| compound | symmetry | case | theory | result | observed |
|---|---|---|---|---|---|
| MnFe6Ge6 | Immm | - | SOGGA | average DOS within approximately ±0.4 eV of the Fermi level 0.777 states/eV per atom; DOS spin polarization near EF -40.18 %; highest spin magnetic moment among all atomic sites 3.666 μB | - |
| Cr2Fe5Pd3 | P2/m | - | DFT (r2SCAN) | net spin moment 2.09 Bohr magnetons per atom | - |
| MoSbF6 | R-3 | - | DFT (PBEsol) | optical reflectivity at a wavelength of 589 nm 11.38 %; real refractive index (589 nm) 1.965; absorption index k at 589 nm 0.280; real refractive index (193 nm) 1.480; absorption index k at 193 nm 0.120 | - |
| C4H12F4O2Se2Sn2 | P-1 | - | HSE06+D3 | density 2.927 g/cm³; average nearest-neighbour interatomic distance 1.409 Å; a 5.864 Å; lattice parameter b 7.621 Å; lattice constant c 7.945 Å; mean first-shell distance ⟨R⟩ for the Se site 1.712 Å | - |
| C2ZnN2 | I-42d | on the lattice of C2HgN2 | HSE06+D3 | calculated band gap 7.19 eV | - |
| TlHBr2 | I4/mcm | - | DFT (r2SCAN) | atomic volume 28.0 Å³ per atom | - |
| Bi₂Te₃ | Fdd2 | +1% biaxial strain in the (100) plane | DFT (PBEsol) | a 13.28 Å; lattice parameter b 14.18 Å; lattice constant c 7.359 Å; density 7.678 g/cm³; average nearest-neighbour interatomic distance 3.044 Å; smallest first-neighbour distance of bismuth 3.005 Å | unstrained Bi2Te3 (tetradymite, R-3m): density 7.73 g/cm³ |
| MgCuO2 | I4mm | - | rev-vdW-DF2 | elastic modulus C44 -6.80 GPa | - |
| 6H-CSi | P6₃mc | - | hybrid DFT (HSE06) | average electron effective mass 0.55 m_e | electron mass 0.69 m_e (6H) |
| Hg₃Pb₃S₄Te₂ | P3m1 | - | MACE-MPA-0 (machine-learned potential) | atomic volume 35.4 Å³ per atom | - |
| Cd₃I₃Sb | Pm | - | SG4 | calculated band gap 0.80 eV | - |
| 1T-PdS₂ | - | - | DFT (LDA) | average DOS within approximately ±0.2 eV of the Fermi level 0.338 states/eV per atom; mean carrier speed at the Fermi energy 4.959 10⁵ m/s | - |